Computed values

We ran DD-PBE0 on HSE06 geometries on an Ir substitutional on Zn (Ir_Zn) in wurtzite ZnO in P6_3mc (charge +1, spin 1, about Cs symmetry, nucleus: Zn with 4 O at 1.95 to 1.96 Å, 3.4 Å from the atom with the most spin, mean of 2 alike) (remark: the isotropic part lacks core polarization) and found that its ⁶⁷Zn isotropic hyperfine interaction A_iso is 4.97 MHz and its ⁶⁷Zn anisotropic hyperfine constant b (A∥ = a + 2b) is 0.59 MHz.